Simulation summary

Within r2SCAN+rVV10 with HSE06 band edges, iodine on the tellurium site in BiSbTe3 (P2/m) (ordered alloy, Wyckoff 2n, coordinated by 1 Sb and 2 Bi at an average 3.04 Å, chemical potentials set to the elemental phases (all Δμ = 0)) (remark: an unsure finite-size correction; not checked against measurements) is found to have a formation energy for EF in the middle of the band gap of -0.05 eV and a favoured charge state with the Fermi energy at the middle of the band gap of 1 e.
An interstitial ruthenium atom in ordered Ga0.875Al0.125As (F-43m) (ordered compound, μi set to the pure elements) was studied in HSE06 (remark: a lower state may be missing; a hybrid suits this metal reservoir poorly; not checked against measurements), where its formation energy for EF in the middle of the band gap equals 2.29 eV, its favoured charge state with the Fermi energy at the middle of the band gap equals 0.00 e, its energy of formation for net charge +2 with the electron chemical potential at the VBM equals 1.43 eV, its energy of formation for net charge +1 with the electron chemical potential at the VBM equals 1.65 eV and its energy of formation for net charge 0 with the electron chemical potential at the VBM equals 2.29 eV.
Within r2SCAN with HSE06 band edges, lithium on the titanium site in tetragonal TiPbO3 (Δμi = 0 for all elements, relative to the elemental phases) (remark: not checked against measurements) is found to have a formation energy for EF in the middle of the band gap of 5.00 eV and a favoured charge state with the Fermi energy at the middle of the band gap of -3 e.
Within r2SCAN+rVV10 with HSE06 band edges, an interstitial palladium atom in Bi3SbTe6 (R-3m) (ordered compound, μi set to the pure elements) (remark: a lower state may be missing; not checked against measurements) is found to have a formation energy for EF in the middle of the band gap of 0.24 eV and a favoured charge state with the Fermi energy at the middle of the band gap of 0.00 e.
Interstitial Si in Al7BN8 (Cm) (an ordered alloy, with the pure elements as reservoirs) was studied in HSE06 (remark: a lower state may be missing; not converged with the cell's size; not checked against measurements), where its formation energy for EF in the middle of the band gap equals 2.01 eV, its favoured charge state with the Fermi energy at the middle of the band gap equals 2 e, its energy of formation for net charge +2 with the electron chemical potential at the VBM equals -3.04 eV, its energy of formation for net charge +1 with the electron chemical potential at the VBM equals 0.15 eV, its energy of formation for net charge 0 with the electron chemical potential at the VBM equals 3.76 eV and its energy of formation for net charge -1 with the electron chemical potential at the VBM equals 7.46 eV.
Within r2SCAN+rVV10 with HSE06 band edges, iridium on the indium site in ordered In0.75Al0.25As (P-43m) (ordered compound, μi set to the pure elements) (remark: not checked against measurements) is found to have a formation energy for EF in the middle of the band gap of 2.39 eV and a favoured charge state with the Fermi energy at the middle of the band gap of 1 e.
Niobium on the aluminum site in ordered Ga0.125Al0.875N (Cm) (ordered alloy, Wyckoff 4b, NN: 4 N, d_avg = 1.89 Å, Δμi = 0 vs. pure elements) was studied in r2SCAN with HSE06 band edges (remark: not checked against measurements), where its formation energy for EF in the middle of the band gap equals 2.87 eV and its favoured charge state with the Fermi energy at the middle of the band gap equals 2 e.
Within rev-vdW-DF2 with HSE06 band edges, an interstitial manganese atom in Aurivillius-phase Ta2Bi2SrO9 (Cmc2_1) (Δμi = 0 for all elements, relative to the elemental phases) (remark: a lower state may be missing; not checked against measurements) is found to have a formation energy for EF in the middle of the band gap of -1.70 eV and a favoured charge state with the Fermi energy at the middle of the band gap of 3 e.
Within r2SCAN+rVV10 with HSE06 band edges, bromine on the sulfur site in ordered GeSe0.25S0.75 (P-1) (ordered alloy, Wyckoff site 2i with 3 Ge neighbors at an average distance of 2.44 Å, chemical potentials of the pure elements) (remark: not checked against measurements) is found to have a formation energy for EF in the middle of the band gap of 0.59 eV and a favoured charge state with the Fermi energy at the middle of the band gap of 1 e.
Within HSE06, cadmium on the arsenic site in As2Se3 (C2/m) (4i site, CN = 6 (Se), d_avg = 2.68 Å, each μ equal to that of the pure element) (remark: not checked against measurements) is found to have a formation energy for EF in the middle of the band gap of -0.90 eV, a favoured charge state with the Fermi energy at the middle of the band gap of -1 e and an energy of formation for net charge -1 with the electron chemical potential at the VBM of -0.39 eV.
Palladium on the zinc site in ordered ZnSe0.25S0.75 (P-43m) (ordered compound, μi set to the pure elements) was studied in HSE06 (remark: a hybrid suits this metal reservoir poorly; not checked against measurements), where its formation energy for EF in the middle of the band gap equals 2.44 eV, its favoured charge state with the Fermi energy at the middle of the band gap equals -1 e, its energy of formation for net charge +1 with the electron chemical potential at the VBM equals 2.09 eV, its energy of formation for net charge 0 with the electron chemical potential at the VBM equals 2.50 eV, its energy of formation for net charge -1 with the electron chemical potential at the VBM equals 3.96 eV and its energy of formation for net charge -2 with the electron chemical potential at the VBM equals 6.70 eV.
Within HSE06, vanadium on the silicon site in zircon (ZrSiO4) (Δμi = 0 for all elements, relative to the elemental phases) (remark: a hybrid suits this metal reservoir poorly; not checked against measurements) is found to have a formation energy for EF in the middle of the band gap of 1.69 eV, a favoured charge state with the Fermi energy at the middle of the band gap of 0.00 e, an energy of formation for net charge +1 with the electron chemical potential at the VBM of -1.50 eV, an energy of formation for net charge 0 with the electron chemical potential at the VBM of 1.69 eV, an energy of formation for net charge -1 with the electron chemical potential at the VBM of 5.81 eV and an energy of formation for net charge -2 with the electron chemical potential at the VBM of 12.10 eV.
Ce on Ti's site in rhombohedral BaTiO3 (R3m) (with the pure elements as reservoirs) was studied in r2SCAN with HSE06 band edges (remark: not checked against measurements), where its formation energy for EF in the middle of the band gap equals 0.51 eV and its favoured charge state with the Fermi energy at the middle of the band gap equals 0.00 e.
Within rev-vdW-DF2 with HSE06 band edges, Te on P's site in zinc-blende GaP (F-43m) (with the pure elements as reservoirs) (remark: not checked against measurements) is found to have a formation energy for EF in the middle of the band gap of 1.11 eV and a favoured charge state with the Fermi energy at the middle of the band gap of 1 e.
Within r2SCAN with HSE06 band edges, sodium on the gallium site in ordered Ga0.25Al0.75P (P-43m) (ordered compound, μi set to the pure elements) (remark: not checked against measurements) is found to have a formation energy for EF in the middle of the band gap of 2.73 eV and a favoured charge state with the Fermi energy at the middle of the band gap of -2 e.
An interstitial palladium atom in γ-InSe (R3m) (Δμi = 0 for all elements, relative to the elemental phases) was studied in r2SCAN+rVV10 with HSE06 band edges (remark: a lower state may be missing; not checked against measurements), where its formation energy for EF in the middle of the band gap equals 0.26 eV and its favoured charge state with the Fermi energy at the middle of the band gap equals 0.00 e.